Calculated properties

B5PAs3Sb (R3m), (11-20) surface, 3.4 Å film / DFT (LDA) / electron affinity 4.29 eV
(11-20)-oriented Ga4AlN2As3 surface (R3m, rhombohedral), 7.3 Å slab / DFT (LDA) / electron affinity 4.22 eV
SrAuAs (I41md), (110) surface, 6.2 Å film / DFT-HSE06 / electron affinity 2.99 eV
Pt2SSe2Te (P21), sheet, 4 layers / DFT-HSE06 (remark: doubtful) / electron affinity 5.21 eV
(11-20)-oriented HgZn3Se4 surface (P3m1, trigonal), 10.1 Å slab / N12 / electron affinity 3.98 eV
(11-20)-oriented Hf2N2Se surface (P6_3/mmc, hexagonal), 5.4 Å slab / MS-PBEl / electron affinity 4.69 eV
(100)-oriented NaO surface (Immm, orthorhombic), 12.5 Å slab / HSEsol / electron affinity 0.97 eV
(11-20)-oriented Cd4SnS4Se surface (R3m, rhombohedral), 7.8 Å slab / DFT-PBEsol / electron affinity 4.43 eV
(100)-oriented CsGaH4 surface (Pnma, orthorhombic), 4.9 Å slab / DFT-PBEsol / electron affinity 1.42 eV
(11-20)-oriented CsCaSbBr6 surface (P312, trigonal), 14.7 Å slab / DFT-HSE06 / electron affinity 3.18 eV
(100)-oriented Ga2PAs surface (Pca2_1, orthorhombic), 10.2 Å slab / DFT-HSE06 / electron affinity 3.88 eV
(100)-oriented InAl4PSb4 surface (I-4, tetragonal), 9.6 Å slab / TASK / electron affinity 4.21 eV